We ran LDA on K3Br2ClF6 [C2/m] (remark: doubtful: it includes the strain energy of another functional's geometry) and found that its enthalpy of formation is -1.97 eV atom⁻¹.
We ran TM on BaCuInSn [No. 160] (remark: doubtful: it includes the strain energy of another functional's geometry) and found that its enthalpy of formation is -0.33 eV atom⁻¹.